A neutral antimony-on-arsenic antisite in trigonal InGa2AsSb2 (P3m1, No. 156) (24-atom cell) was studied in GGA-PBEsol, where its density of states within about 0.4 eV of the Fermi energy equals 0.085 states/eV per atom. Within rev-vdW-DF2, a neutral niobium-on-tungsten antisite in hexagonal NbWTe4 (P-6m2, No. 187) (24-atom cell) (remark: doubtful) is found to have a density of states within about 0.4 eV of the Fermi energy of 0.612 states/eV per atom. Within r²SCAN, Ca substituting for Sr (next to 5 P and 1 Sn) in Sr4Sn2BiSbP4 (Fmm2) (1 in 8) is found to have a density of states within about 0.4 eV of the Fermi energy of 0.259 states/eV per atom. Within DFT-LDA, Sb substituting for Si (site 5 of 5) in Si4C (I-4m2) (2.5% Sb) is found to have a density of states within about 0.4 eV of the Fermi energy of 0.108 states/eV per atom. Neutral interstitial palladium in monoclinic PdTaNbS6 (Cm, No. 8) (27-atom cell) was studied in PBE+D3(BJ), where its density of states within about 0.4 eV of the Fermi energy equals 0.238 states/eV per atom. Within r²SCAN, a silicon dopant on a germanium site in tetragonal YRh2Ge2 (I4/mmm, No. 139) (10% Si) is found to have a density of states within about 0.4 eV of the Fermi energy of 0.449 states/eV per atom. Within PBE+D3(BJ), Au3Mg2 (P-3m1) is found to have a density of states within about 0.4 eV of the Fermi energy of 0.323 states/eV per atom. Cr substituting for Mo (site 1 of 2) in MoN (P63/mmc) (1 in 16) was studied in GGA-PBEsol (remark: doubtful), where its density of states within about 0.4 eV of the Fermi energy equals 0.455 states/eV per atom. Within rev-vdW-DF2, orthorhombic PdSe2 (palladium diselenide) (Pbca, No. 61) is found to have a density of states within about 0.4 eV of the Fermi energy of 0.577 states/eV per atom. Within optB88-vdW, monoclinic Hf2Al3NbC6 (C2, No. 5) is found to have a density of states within about 0.4 eV of the Fermi energy of 0.411 states/eV per atom. orthorhombic Ba2MgInGe2 (Pmm2, No. 25) was studied in r²SCAN, where its density of states within about 0.4 eV of the Fermi energy equals 0.412 states/eV per atom. Within GGA-PBE, a neutral arsenic-on-antimony antisite (site 1 of 3) in trigonal ordered GaAs0.25Sb0.75 (P3m1, No. 156) (32-atom cell) is found to have a density of states within about 0.4 eV of the Fermi energy of 0.057 states/eV per atom. trigonal ordered Sn0.5Ge0.5 (P3m1, No. 156) was studied in RPBE, where its density of states within about 0.4 eV of the Fermi energy equals 0.125 states/eV per atom. A neutral C interstitial in Ti5Se4 (I4/m) (27-atom cell) was studied in r²SCAN+rVV10, where its density of states within about 0.4 eV of the Fermi energy equals 0.631 states/eV per atom. Within PBE+D3(BJ), WTeSe (Pm) is found to have a density of states within about 0.4 eV of the Fermi energy of 0.263 states/eV per atom. Within GGA-PBE, CaCu5-type YNi5 is found to have a density of states within about 0.4 eV of the Fermi energy of 1.103 states/eV per atom, a spin polarisation in the vicinity of the Fermi level of -38.25 % and a maximum spin magnetic moment on a single atom of 0.374 Bohr magnetons. Within GGA-PBEsol, tetragonal Te3MoO12 (P4/mmm, No. 123) (remark: doubtful) is found to have a density of states within about 0.4 eV of the Fermi energy of 0.113 states/eV per atom. Within GGA-PBEsol, the neutral indium vacancy in NaCl-type indium phosphide (32-atom cell) is found to have a density of states within about 0.4 eV of the Fermi energy of 0.530 states/eV per atom. Within GGA-PBEsol, a manganese dopant on a rhenium site in hexagonal Re2C (P63/mmc, No. 194) (1 in 16) is found to have a density of states within about 0.4 eV of the Fermi energy of 0.288 states/eV per atom. The neutral nitrogen vacancy in rock-salt titanium nitride (32-atom cell) was studied in GGA-PBE, where its density of states within about 0.4 eV of the Fermi energy equals 0.433 states/eV per atom. A lithium dopant on a palladium site in orthorhombic PdNiSi2 (Pmc21, No. 26) (25% Li) was studied in r²SCAN, where its density of states within about 0.4 eV of the Fermi energy equals 0.267 states/eV per atom. hexagonal HfSTe (P-6m2, No. 187) was studied in PBE+D3(BJ), where its density of states within about 0.4 eV of the Fermi energy equals 0.563 states/eV per atom. hexagonal SbNbS4 (P-6m2, No. 187) was studied in SCAN, where its density of states within about 0.4 eV of the Fermi energy equals 0.559 states/eV per atom. A neutral zirconium-on-tantalum antisite (site 2 of 2) in monoclinic ordered Hf0.5Zr0.5TaS4 (P2/m, No. 10) (24-atom cell) was studied in PBE+D3(BJ), where its density of states within about 0.4 eV of the Fermi energy equals 0.301 states/eV per atom.